Computed values

compound; system; theory; remark; result
borophosphosilicate glass (BPSG) with 3 B and 2 P atoms per 14 Si atoms (Si28B6P4O75 cell); one Cl2 molecule, diffusion bottleneck of a single cell, in an Si8P1O9 ring, centered 2.29 Å from the closest atom of the guest-free glass, closest contact d(Cl–O) = 2.68 Å; r2SCAN+rVV10; "the glass is a bond-switching model; bonds of the glass change; a lower path may be missing"; "length of the jump through the saddle point 3.1 angstrom; max net atomic shift over the hop (glass atoms only) 0.5 angstrom; diffusion barrier of that individual hop from its less stable site, with coarser settings 0.36 eV; energy barrier for that single jump from its lower-energy side at coarser settings 0.71 eV"
reduced-density amorphous InGaZnO4 (ρ = 5.53 g cm⁻³); "O vacancy holding one H (charge 0; as H on metal; the missing O was bonded to 3 In and 1 Ga; nearest metals In at 1.9 Å, Zn at 2.1 Å, In at 2.3 Å, Ga at 3.0 Å and Ga at 3.5 Å)"; DFT-r2SCAN; "not checked against measurements; a learned potential made the glass; this form is never the stable one in HSE06"; "square root of the second central moment of the full EPR spectrum due to In, Ga and H hyperfine interactions 396.4 mT; residual In, Ga and H hyperfine-induced ESR width without the dominant nucleus (SD of the full spectrum about its centre) 63.0 mT; effective fraction of the ~170-atom cell over which the spin is delocalised (participation ratio) 0.051"